Simulation summary

A Si dangling bond (backed by three Si, a centre of the Pb family) near the interface of (110) silicon with a SiO₂ overlayer (0.9 Å into the Si from interface 1, total charge 0, reaction: Si• + H2 → Si-H + H) was studied in HSE06 + transition-state theory with a kT/h prefactor (remark: one path at one site in one model; the released atom ends up bonded, not free; this method missed its lab check), where its lg(k_f/s⁻¹), ZPE-corrected, at 125 °C equals 2.2, its lg(k_f/s⁻¹), ZPE-corrected, at 400 °C equals 6.8, its base-10 logarithm of the reverse rate constant (s⁻¹) including zero-point energy at 125 °C equals 3.8 and its base-10 logarithm of the reverse rate constant (s⁻¹) including zero-point energy at 400 °C equals 7.8.
The reaction O-MoCl4* + N2H4 → O-MoCl3(NHNH2)* + HCl (co-reactant's ligand exchange; following O-H* + MoCl5 → O-MoCl4* + HCl; the grafted Mo is bonded to one O of the surface) on OH-terminated α-cristobalite SiO₂(101), 4.9 single SiOH/nm² (1.63 nm² cell) was studied in transition-state theory on r2SCAN+rVV10 (remark: this method missed its lab check on barriers; a lower path may exist), where its common logarithm of the rate constant in s⁻¹ for the adsorbed reactant to cross the barrier at 100 °C equals -5.0, its common logarithm of the rate constant in s⁻¹ for the adsorbed reactant to cross the barrier at 200 °C equals -1.3, its common logarithm of the rate constant in s⁻¹ for the adsorbed reactant to cross the barrier at 300 °C equals 1.0 and its common logarithm of the rate constant in s⁻¹ for the adsorbed reactant to cross the barrier at 400 °C equals 2.7.
O interstitial in amorphous In-Ga-Zn-O (In:Ga:Zn = 1:2:1) (at a site where it rests at charge 0 as a peroxide ion, with O bonded to Zn at 2.04 Å, Zn at 2.04 Å, Zn at 2.05 Å, and O bonded to Ga at 2.01 Å, In at 2.20 Å) was studied in HSE (remark: a learned potential made the glass; not checked against measurements, and a related check on crystals missed; one site in one model; includes a lasting rearrangement of the glass), where its (2-/0) charge transition level above the VBM equals 1.58 eV.
Within ωB97M-V/C-PCM//B3LYP-D4, Si-Si bond cleavage in SiH₂(OH)-SiH(SiH₃)₂ (a cluster model of silicon) by HF in aqueous solution (3 further explicit waters, etchant at 1 mol/L, associative path) (remark: this method missed its lab check) is found to have a free energy of the product complex with respect to the isolated reactants at 25 °C of -89.8 kJ mol⁻¹.
Within scalar-relativistic PBE0, a pair of neutral Ge and W atoms in vacuum (lowest electronic state found, relative to the separate atoms) (remark: not checked against measurements; lacks spin-orbit coupling, which matters here) is found to have an interatomic potential at 1.6 Å of 10.14 eV, an interatomic potential at 1.8 Å of 2.172 eV, an interatomic potential at 2 Å of -0.955 eV and an interatomic potential at 2.2 Å of -2.214 eV.
the splitting of cyclo[CH₂CHCHCHCH₂CHCHCH] into cyclo[CH₂CHCHCHCHCHCHCH] and atomic hydrogen on silicon-terminated PtSi(011) (all species adsorbed, axes b < a < c) was studied in rev-vdW-DF2 (remark: this method missed its lab check), where its forward activation barrier from the adsorbed reactant equals 0.84 eV.
the fifth intermediate in the aqueous cleavage of the Si-N bond of Si(OSiH3)(NH2)2-NHSiH3 (a cluster model of silicon oxynitride) by HF with H3O⁺ (3 further explicit waters, etchant at 1 mol/L, its parts already together, associative path; at this point: adduct) was studied in ωB97M-V/SMD//B3LYP-D4, where its Si–N(leaving group) Wiberg bond index equals 0.47, its IAO-derived charge of the silicon center equals 1.81 e, its net atomic charge of the leaving N from IAO population analysis equals -0.94 e and its new-bond Si–F Wiberg index equals 0.51.
A Si dangling bond (backed by two Si and one O) (charge -1; at the Si/SiO2 interface at the channel's upper face; nearest its centre are Si at 0.0 Å, O at 1.7 Å and Si at 2.4 Å) in a stack of HfO₂/nitrided SiO₂/Si(001) was studied in PBEsol on HSE06 geometries (remark: atoms' shifts narrowly missed their lab check; one small model of the interface), where its defect-induced initial-state O 1s core-level shift for one atom 3.8 Å from the defect center equals -0.06 eV, its defect-induced initial-state Si 2p core-level shift for one atom 3.9 Å from the defect center equals -0.32 eV, its mean initial-state O 1s core-electron binding energy shift (ΔCEBE) induced by the defect on 2 atoms lying 4.0 Å from its centre, the lower in value of 2 classes at that radius equals -0.25 eV, its initial-state O 1s core-level shift (CLS) in binding energy due to the defect for a single atom at 4.0 Å from its centre (higher in value of 2 inequivalent sites there) equals 0.00 eV, its defect-induced initial-state Si 2p core-level shift for one atom 4.0 Å from the defect center equals -0.30 eV and its defect-induced initial-state Si 2p core-level shift for one atom 4.2 Å from the defect center equals -0.28 eV.
Within scalar-relativistic r2SCAN, an isolated pair of neutral Mg and Au atoms (lowest electronic state found, spin-unrestricted) is found to have a ⟨S²⟩ at 0.6 Å of 3.76, a ⟨S²⟩ at 0.7 Å of 3.75, a ⟨S²⟩ at 0.8 Å of 3.75, a ⟨S²⟩ at 0.9 Å of 3.76, a ⟨S²⟩ at 1 Å of 3.75 and a ⟨S²⟩ at 1.1 Å of 3.75.
Within PBE0-D3(BJ)//ωB97X-D3(BJ), gaseous WCl3(OH) (name: trichloro(hydroxo)tungsten) (remark: the singlet is spin-contaminated, so the true gap is probably about twice this) is found to have a singlet–triplet electronic energy gap (E_S − E_T) of 0.32 eV.
gaseous Zn(NHMe) (name: (methylamido)zinc) was studied in binary-encounter-Bethe (BEB) theory on Hartree-Fock orbitals with an ωB97M-V threshold (remark: not checked against measurements; its ionization threshold is unsure), where its Maxwellian electron-impact ionization rate coefficient at T_e = 2 eV equals 5.3e-16 m³/s, its Maxwellian electron-impact ionization rate coefficient at T_e = 3 eV equals 3.1e-15 m³/s, its Maxwellian electron-impact ionization rate coefficient at T_e = 5 eV equals 1.5e-14 m³/s and its Maxwellian electron-impact ionization rate coefficient at T_e = 10 eV equals 6.6e-14 m³/s.
an isolated pair of neutral Sr and Pb atoms (lowest electronic state found, relative to the separate atoms) was studied in scalar-relativistic r2SCAN (remark: not checked against measurements; lacks spin-orbit coupling, which matters here), where its interatomic potential at 1.8 Å equals 14.17 eV, its interatomic potential at 2 Å equals 6.836 eV, its interatomic potential at 2.2 Å equals 3.029 eV, its interatomic potential at 2.4 Å equals 0.943 eV, its interatomic potential at 2.6 Å equals -0.474 eV and its interatomic potential at 2.8 Å equals -1.193 eV.
A Ga atom (bonded to 4 O at 1.84 to 1.91 Å) in amorphous InGaZnO₄ generated with a cooling rate of 270 K/ps (defect-free, quenched sample 3) was studied in r²SCAN (remark: such values missed their lab check; a learned potential made the glass), where its ⁷¹Ga NMR quadrupolar coupling parameter C_Q equals 13.5 MHz and its EFG tensor asymmetry equals 0.45.
Within a mean-field microkinetic model on RPBE//rev-vdW-DF2 (worse than guessing on published processes), NiSi₂ growth by thermal ALD on the silicon-terminated (111) surface of NiSi₂ with Ni(C3H5)(C5H5) as the first precursor and Si₂H₆ as the second (doses: 10 Pa for 2 s then 100 Pa for 10 s, with 5 s purges) (remark: this model missed its lab check; growth from the precursor alone may be false; the model has no sink for the precursor's carbon, so any that stays limits growth; no growth of NiSi2, with solid C favoured; that may be false, as this functional puts deposition too far uphill; not yet steady) is found to have a net areal density of Ni atoms added per cycle at 200 °C of 0.0065 atoms/nm², a net areal density of Si atoms added per cycle at 200 °C of 0.00 atoms/nm², a net areal density of Ni atoms added per cycle at 300 °C of 0.00 atoms/nm², a net areal density of Si atoms added per cycle at 300 °C of 0.00 atoms/nm², a net areal density of Ni atoms added per cycle at 400 °C of 0.0065 atoms/nm² and a net areal density of Si atoms added per cycle at 400 °C of 0.00 atoms/nm².
A N–F defect pair (N_O–F_O) in rutile GeO₂ (in its lowest form at each charge) was studied in DD-r2SCAN (remark: the supercell may bias an open shell's anisotropy; not checked against measurements), where its minimum principal component of the elastic dipole tensor, charge state +1, Fermi level at the valence band maximum (positive for expansion) equals -1.6 eV, its middle principal elastic dipole moment at charge +1, Fermi level at VBM (sign convention: positive expands the crystal) equals 8.3 eV and its highest principal component of the elastic dipole tensor, P_max (charge state +1, Fermi level at the valence band maximum, positive for expansion of the host) equals 13.0 eV.
Within r2SCAN+rVV10, initially bare Si(100), with buckled dimers (p(2×2)), after adsorbing 6.8 HCl per nm² (1.18 nm² cell) (remark: a rebuilt layer, which a real surface needn't reach) is found to have an initial mean Bader charge of surface Si later bonded to 1 added H of 0.00 e, a ⟨d(Si–Si)⟩ of the intact back bonds before modification for surface Si bonded to 1 of the added H atoms of 2.359 Å and an avg. Si-Si back bond length, modified surface, intact bonds, surface Si with 1 added H of 2.353 Å.